- BaCaAs2O7 (space group P-1, triclinic): r2SCAN volume per atom 15.1 Å³/atom
- Ag4ZnGa3 (space group Immm): r2SCAN volume per atom 17.0 Å³/atom
- La2Cu7Al3 (space group P2/m, monoclinic): r2SCAN volume per atom 16.5 Å³/atom
- Ba6RhSe2Br3 (space group C2/m, monoclinic): r2SCAN+rVV10 volume per atom 36.1 Å³/atom
- Sb3O2S2 (space group C2/m): r2SCAN+rVV10 volume per atom 20.4 Å³/atom
- Ba2Cu2Al (space group Immm): r2SCAN volume per atom 28.3 Å³/atom
- Cs3NpF7 (space group Cm, monoclinic): r2SCAN volume per atom 24.4 Å³/atom
- Ta8W2Ru (space group C2/m): r2SCAN volume per atom 17.1 Å³/atom
- Zr6MnSe2 (space group P-62m, hexagonal): r2SCAN volume per atom 19.7 Å³/atom
- TaNiAu (space group Imm2): r2SCAN volume per atom 15.0 Å³/atom
- MgCrPt6 (space group P4/mmm, tetragonal): r2SCAN volume per atom 15.0 Å³/atom
- C15H12N2OS (space group P-1, triclinic): r2SCAN+rVV10 volume per atom 9.6 Å³/atom